At the r²SCAN level, Ca5B3O9F in Cm (-0.75% uniaxial strain along [010]) shows a longest F bond length in the first coordination shell of 2.455 Å and an average transverse strain of 0.202 %.
At the GGA-PBEsol level, AgVF<sub>6</sub> in C2/m, no. 12 (uniaxial strain ε = -1% along [010]) shows a longest F bond length in the first coordination shell of 1.794 Å and an average transverse strain of 0.477 %.
According to HSE, NaLiAu2F8 in C2/m (+1.2% biaxial strain in the (001) plane) has a longest F bond length in the first coordination shell of 1.930 Å and a strain perpendicular to the (001) plane of -0.856 %.
According to r²SCAN, Rb<sub>4</sub>I<sub>3</sub>BrF<sub>4</sub> in Amm2, no. 38 (uniaxial strain ε = +0.5% along [001]) has a longest F bond length in the first coordination shell of 2.945 Å and an average transverse strain of -0.139 %.
According to r2SCAN+D3(BJ), AsOF in P-1, no. 2 (pressure: 2 GPa) has a longest F bond length in the first coordination shell of 1.776 Å and a ΔV/V of -10.01 %.
At the r2SCAN+D3(BJ) level, dichlorodifluoromethane in Fdd2, no. 43 (pressure: 3 GPa) shows a longest F bond length in the first coordination shell of 1.335 Å and a ΔV/V of -17.25 %.
According to r2SCAN+D3(BJ), AsPO<sub>2</sub>F<sub>6</sub> in P-1, no. 2 (pressure: 8 GPa) has a longest F bond length in the first coordination shell of 1.725 Å and a ΔV/V of -19.40 %.
At the r²SCAN level, CsBrF2 in Pnnm shows a longest F bond length in the first coordination shell of 1.973 Å.
According to HSE, NaLi<sub>2</sub>MoF<sub>6</sub> in R-3, no. 148 (uniaxial strain ε = +3% along [0001]) (remark: doubtful: two programs disagree under PBEsol) has a longest F bond length in the first coordination shell of 2.429 Å.
At the HSE level, LiRhF<sub>4</sub> in Cmmm, no. 65 (uniaxial strain ε = +2.4% along [010]) (remark: doubtful: two programs disagree under PBEsol) shows a longest F bond length in the first coordination shell of 2.320 Å.
According to r2SCAN+D3(BJ), bromine pentafluoride in Cmc2<sub>1</sub>, no. 36 (pressure: 3 GPa) has a longest F bond length in the first coordination shell of 1.837 Å and a ΔV/V of -12.86 %.
According to r²SCAN, FrAgF<sub>5</sub> in C2/m, no. 12 (biaxially strained by +1% in the (010) plane) has a longest F bond length in the first coordination shell of 2.105 Å and a strain perpendicular to the (010) plane of -0.161 %.
At the HSE level, TlSbF4 in C2 (-1% biaxial strain in the (001) plane) shows a longest F bond length in the first coordination shell of 2.076 Å.
According to HSE06+D3, tetrafluoroethylene in P2<sub>1</sub>/c, no. 14 (pressure: 3 GPa) has a longest F bond length in the first coordination shell of 1.316 Å and a ΔV/V of -15.41 %.
According to rVV10, IF3 in Cmc21 (remark: doubtful: the cell's symmetry or starting geometry may have kept it from a lower structure) has a longest F bond length in the first coordination shell of 2.268 Å.